Formula	Space group	Case	Theory	Result
L12 TiCo3	Pm-3m	Pt substituting for Co, 1 in 24	PBEsol+DMFT	largest lasting moment of a d shell in the paramagnet 0.343 μB
TiAl7	Fm-3m	-	PBEsol+DMFT	largest lasting moment of a d shell in the paramagnet 0.264 μB; largest instantaneous moment of a d shell 1.704 μB
Fe3MnSe4	P-42m, #111	-	PBEsol+DMFT	largest lasting moment of a d shell in the paramagnet 1.974 μB; largest instantaneous moment of a d shell 2.566 μB
Ti3SiO(110) surface	Cmcm, #63	6.0 Å film	PBEsol+DMFT	largest lasting moment of a d shell in the paramagnet 0.353 μB; largest instantaneous moment of a d shell 1.655 μB; mass enhancement of the quasiparticles 1.281
C15 Co2Ta	-	Pt substitutional on Ta, 1 in 8	PBEsol+DMFT	largest lasting moment of a d shell in the paramagnet 0.330 μB; largest instantaneous moment of a d shell 1.509 μB
RuTl2Cl2Br4(001) surface	C2/m, #12	11.7 Å film	PBEsol+DMFT	largest lasting moment of a d shell in the paramagnet 1.719 μB; largest instantaneous moment of a d shell 2.118 μB
TiSn3S6Se2	R-3m	Te substituting for Se, 1 in 4	PBEsol+DMFT	largest lasting moment of a d shell in the paramagnet 0.045 μB; largest instantaneous moment of a d shell 1.406 μB
Y2PdGe	Amm2	-	PBEsol+DMFT	largest lasting moment of a d shell in the paramagnet 0.000 μB; largest instantaneous moment of a d shell 0.764 μB; mass enhancement of the quasiparticles 1.003
Al3PtRu2(010) surface	Cmmm, #65	12.6 Å film	PBEsol+DMFT	largest lasting moment of a d shell in the paramagnet 0.117 μB; largest instantaneous moment of a d shell 1.418 μB; mass enhancement of the quasiparticles 1.138
Al2Co2RhIrTi2	P-4m2, #115	-	PBEsol+DMFT	largest lasting moment of a d shell in the paramagnet 0.674 μB; largest instantaneous moment of a d shell 1.551 μB
CuIrMg2O6	R3, #146	-	PBEsol+DMFT	largest lasting moment of a d shell in the paramagnet 0.180 μB; largest instantaneous moment of a d shell 0.884 μB
V3P	Pm-3n	neutral P vacancy, 32-atom cell	PBEsol+DMFT	largest lasting moment of a d shell in the paramagnet 0.196 μB; largest instantaneous moment of a d shell 1.858 μB